Simulation summary

compound & space group & system & method & remark & result & observed \\
\hline
AlSI & P2$_{1}$/m & - & DFT-LDA & - & shear modulus (Hill average) 11.03 GPa; Young's modulus (Hill average) 27.36 GPa; Poisson's ratio (Hill average) 0.240 & - \\
Nb7Si & I4/mmm & - & MACE-MPA-0 (machine-learned potential) & - & shear modulus (Hill average) 30.99 GPa; Young's modulus (Hill average) 88.20 GPa; elastic constant C11 242.8 GPa; elastic constant C12 180.9 GPa; elastic constant C13 162.5 GPa; elastic constant C33 230.2 GPa & - \\
cesium gold oxide CsAuO & I4/mmm & - & PET-OMAD-S (machine-learned potential) & - & shear modulus (Hill average) 9.76 GPa; Young's modulus (Hill average) 26.02 GPa; elastic constant C11 44.97 GPa; elastic constant C12 20.10 GPa; elastic constant C13 13.62 GPa; elastic constant C33 49.64 GPa & - \\
magnesium tin fluoride MgSnF$_{6}$ & P312 & - & r²SCAN & - & shear modulus (Hill average) 37.21 GPa; Young's modulus (Hill average) 91.36 GPa; elastic constant C11 83.58 GPa; elastic constant C12 30.76 GPa; elastic constant C13 40.97 GPa & - \\
intermetallic Co$_{3}$Ni$_{4}$Pt & P2/m & - & PET-OMat-S (machine-learned potential) & - & shear modulus (Hill average) 94.91 GPa; Young's modulus (Hill average) 243.4 GPa; Poisson's ratio (Hill average) 0.282; longitudinal speed of sound in a polycrystal 5.343 km/s; transverse speed of sound in a polycrystal 2.942 km/s; elastic Debye temperature 432.7 K & - \\
intermetallic Rb$_{2}$AuBi & Cmcm & - & PET-OMat-S (machine-learned potential) & - & shear modulus (Hill average) 6.27 GPa; Young's modulus (Hill average) 16.44 GPa; Poisson's ratio (Hill average) 0.310; longitudinal speed of sound in a polycrystal 1.989 km/s; transverse speed of sound in a polycrystal 1.043 km/s; elastic Debye temperature 100.3 K & - \\
Hg$_{2}$ZnSSe$_{2}$ & Cmc2$_{1}$ & - & Stillinger-Weber (force field) & - & shear modulus (Hill average) 24.26 GPa; Young's modulus (Hill average) 64.66 GPa; Poisson's ratio (Hill average) 0.332; longitudinal speed of sound in a polycrystal 3.661 km/s; transverse speed of sound in a polycrystal 1.834 km/s; elastic Debye temperature 208.9 K & - \\
TiTaPt$_{2}$AlCu$_{3}$ & Pmm2 & - & EAM (force field) & doubtful: it relaxed to a cell whose proportions differ from the given one's by over 8% & shear modulus (Hill average) 41.09 GPa; Young's modulus (Hill average) 113.1 GPa; Poisson's ratio (Hill average) 0.376; longitudinal speed of sound in a polycrystal 4.112 km/s; transverse speed of sound in a polycrystal 1.831 km/s; elastic Debye temperature 254.2 K & - \\
strontium magnesium tin oxide SrMgSn$_{2}$O$_{6}$ & R3 & - & MACE-MPA-0 (machine-learned potential) & - & shear modulus (Hill average) 56.07 GPa; Young's modulus (Hill average) 144.9 GPa; elastic constant C11 246.5 GPa; elastic constant C12 111.1 GPa; elastic constant C13 56.69 GPa; elastic constant C33 153.0 GPa & - \\
Pt & - & - & MACE-MPA-0 (machine-learned potential) & - & shear modulus (Hill average) 49.09 GPa; Young's modulus (Hill average) 138.2 GPa; elastic constant C11 292.8 GPa; elastic constant C12 228.8 GPa; elastic constant C44 65.46 GPa; Poisson's ratio (Hill average) 0.408 & shear modulus 60.8 GPa (fcc (A1)), Young's modulus 171 GPa (face-centered cubic), C11 346.7 GPa (fcc, 298 K), C12 250.7 GPa (cubic, single crystal), C44 76 GPa (fcc), Poisson's ratio 0.39 \\
intermetallic Zr$_{8}$In$_{4}$Zn$_{3}$Ga & I4/mmm & - & PET-OMat-S (machine-learned potential) & - & shear modulus (Hill average) 37.21 GPa; Young's modulus (Hill average) 98.44 GPa; elastic constant C11 127.2 GPa; elastic constant C12 72.78 GPa; elastic constant C13 78.55 GPa; elastic constant C33 118.7 GPa & - \\
K2AuCuSe2 & C2/m & on the lattice of Rb2AuCuSe2 & GGA-PBEsol & - & shear modulus (Hill average) 6.04 GPa; Young's modulus (Hill average) 15.35 GPa; Poisson's ratio (Hill average) 0.270; longitudinal speed of sound in a polycrystal 2.156 km/s; transverse speed of sound in a polycrystal 1.210 km/s & - \\